Computed values

Within r2SCAN+rVV10, orthorhombic Sr<sub>2</sub>Zn<sub>3</sub>Si [Fmmm] is found to have a ρ of 4.60 g/cm³, a decomposition energy ΔE<sub>d</sub> (compound minus competing phases) of 37 meV atom⁻¹, a cohesive energy E<sub>c</sub> of 2.63 eV per atom and an electronic DOS g(E<sub>F</sub>) of 0.41 per eV per atom. Within DFT-r2SCAN, stannite-type Cu<sub>2</sub>HgGeTe<sub>4</sub> is found to have a ρ of 6.59 g/cm³, a decomposition energy ΔE<sub>d</sub> (compound minus competing phases) of 1 meV atom⁻¹ and a cohesive energy E<sub>c</sub> of 2.80 eV per atom. Experiment gives it a density of 6.743 g/cm³ (tetragonal, calculated from X-ray cell). Within DFT-r2SCAN, Pr2C2H [C2/c] is found to have an average volume per atom of 18 Å^3/atom. BiSb3Se6 [P21/m] was studied in phonons at Γ and the response to a field (r2SCAN+rVV10), where its total (electronic + ionic) dielectric constant passed to AMSET equals 78.9 and its effective polar optical phonon energy equals 15 meV.